Compound, Space group, Method, Cell volume per atom [A^3/atom]
tetragonal Ni2AuIn, No. 123, DFT-PBEsol, 14